At the r²SCAN level, amorphous Sn0.64In0.29Mg0.07Ox (remark: a learned potential made the glass) shows a dielectric constant κ (static) of 14.9.
According to r²SCAN, amorphous HfNbOx (Hf:Nb = 77:23) (remark: a learned potential made the glass) has a dielectric constant κ (static) of 19.3.
According to r²SCAN, amorphous In71Si29 oxide (remark: a learned potential made the glass) has a dielectric constant κ (static) of 11.9.
According to r²SCAN, amorphous ZnSiOx (Zn:Si = 80:20) (remark: a learned potential made the glass) has a dielectric constant κ (static) of 11.1.
According to r²SCAN, amorphous Sn0.57Si0.29W0.14Ox (remark: a learned potential made the glass) has a dielectric constant κ (static) of 9.58.
According to r²SCAN, amorphous Ge–Te–Se (33 at.% Ge, 20 at.% Te and 47 at.% Se) (remark: a learned potential made the glass) has a dielectric constant κ (static) of 11.8.
At the r²SCAN level, amorphous titanium silicon oxide (Si/(Ti+Si) = 0.11) (remark: a learned potential made the glass) shows a dielectric constant κ (static) of 26.3.
According to r²SCAN, amorphous indium gallium aluminum oxide (Ga/(In+Ga+Al) = 0.32, Al/(In+Ga+Al) = 0.17) (remark: a learned potential made the glass) has a dielectric constant κ (static) of 14.6.
According to r²SCAN, amorphous Sb20In18Te62 (remark: a learned potential made the glass) has a dielectric constant κ (static) of 29.9.
At the r²SCAN level, amorphous La0.57Hf0.35Al0.08Ox (remark: a learned potential made the glass) shows a dielectric constant κ (static) of 22.4.
According to r²SCAN, amorphous Sn37In32Zn31 oxide (remark: a learned potential made the glass) has a dielectric constant κ (static) of 15.7.
According to r²SCAN, amorphous Al31Ta26Hf23La20 oxide (remark: a learned potential made the glass) has a dielectric constant κ (static) of 16.3.
According to r²SCAN, amorphous Ta0.58Ga0.19Ti0.16Nb0.07Ox (remark: a learned potential made the glass) has a dielectric constant κ (static) of 20.3.
At the r²SCAN level, amorphous Si-Ca-O-N (cation ratio Si:Ca = 80:20, N/(N+O) = 0.37) (remark: a learned potential made the glass) shows a dielectric constant κ (static) of 7.84.
According to r²SCAN, amorphous Hf-Si-O-N (cation ratio Hf:Si = 91:9, N/(N+O) = 0.22) (remark: a learned potential made the glass) has a dielectric constant κ (static) of 19.2.
According to r²SCAN, amorphous Hf0.5Zr0.36Ti0.09Al0.05Ox (remark: a learned potential made the glass) has a dielectric constant κ (static) of 21.1.